First-principles data

[r²SCAN+rVV10 on r²SCAN geometries] Al [Fm3̄m, No. 225], decohesion between adjacent (211) planes, bulk interplanar distance at the cut d = 0.81 Å (remark: not checked against measurements): relaxed work of separation W_sep in the 1×1 surface cell (both surfaces combined) = 2.52 J m-2, unrelaxed work of separation (both surfaces combined) = 2.56 J m-2, ideal cleavage strength (rigid separation, estimated at the opening where the r2SCAN stress peaks) = 14.6 GPa
[RPBE on rescaled r²SCAN geometries] Cu [Fm3̄m, No. 225], decohesion between adjacent (110) planes, bulk interplanar distance at the cut d = 1.26 Å (remark: not checked against measurements): relaxed work of separation W_sep in the 1×1 surface cell (both surfaces combined) = 2.63 J m-2, unrelaxed work of separation (both surfaces combined) = 2.71 J m-2, ideal cleavage strength (rigid separation, estimated at the opening where the r2SCAN stress peaks) = 17.5 GPa